compound	symmetry	system	theory	result
WCu₃O₆	Pa3̄, No. 205	temperature: 300	Boltzmann equation in r2SCAN+U	mean width of the phonons, as a share of their frequency, in r2SCAN+U at 300 K 5.6 %; share of the lattice thermal conductivity that is tunnelling between modes at 300 K by the Boltzmann equation in r2SCAN+U 34.77 %
Zr₂O₃S	P4/nmm, No. 129	-	r²SCAN	magnetic moment 0.0 μB/atom
VFeMg₃₀O₃₂	P4/mmm, No. 123	-	r2SCAN+U	formation energy -3.0 eV/atom
iridium diphosphide	Fdd2, No. 43	-	HSE06	theoretical least direct gap 1.78 eV
SnAs₂	Pbam, No. 55	temperature: 900, bands: hse06, carriers: electrons, doping: 19	AMSET without the carriers' screening of phonons (r2SCAN's bands fitted to HSE06's, with spin-orbit coupling)	share of polar phonons in the pure crystal's scattering of electrons at 900 K 77 %; rate at which polar phonons scatter electrons in the pure crystal at 900 K 21.2 per ps; Seebeck coefficient with 10¹⁹ electrons per cm³ at 900 K by AMSET -274 μV/K
Li7MgCu4Ge3Si	P-43m	-	r2SCAN+rVV10	volume 13 Å³/atom
Si2TeS3	P2221	-	r2SCAN+rVV10	lattice thermal conductivity along a at 300 K by the Boltzmann equation in r2SCAN 4.18 W/(m K); lattice thermal conductivity along b at 300 K by the Boltzmann equation in r2SCAN 3.81 W/(m K); lattice thermal conductivity along c at 300 K by the Boltzmann equation in r2SCAN 4.48 W/(m K); free path beyond which half of the heat is carried at 300 K by the Boltzmann equation in r2SCAN 28.1 nm; mean lattice thermal conductivity with one isotope of each element at 300 K by the Boltzmann equation in r2SCAN 4.29 W/(m K); share of the heat-carrying phonons' scattering that is by four-phonon collisions at 300 K by the Boltzmann equation in r2SCAN 12.5 %
MnGe₂O₆	Pnnm, No. 58	-	r²SCAN	magnetic moment 0.0 μB/atom